First-principles data

With TASK, we obtain for Al on Hf's site near the interface of amorphous HfO2 on amorphous Al2O3 (2.2 Å into the amorphous HfO2 from interface 2, at a site bonded to 6 O) (remark: one site in one model; a metastable level in HSE06; involves a charge at which the stack's own anions bond to each other; not converged with the cell's size; the same calculation in HSE06 missed its lab check) an ε(+1/0) − E_VBM, a-HfO2 of 0.38 eV. With TASK, we obtain for O vacancy decorated with 2 H atoms near the amorphous HfO2/amorphous SiO2 interface (5.5 Å into the amorphous SiO2 from interface 1) (remark: one site in one model; one charge is only metastable; the same calculation in HSE06 missed its lab check) an ε(+1/0) − E_VBM, a-HfO2 of -0.26 eV.